formula; symmetry; theory; remark; alloy formation enthalpy from the P-6m2 parent compounds NbWS2Se2 and TaWS2Se2 [meV per atom]
W2NbTaS4Se4; No. 187; PET-OMat-S (machine-learned potential); doubtful: it includes the strain energy of another functional's geometry; 0.031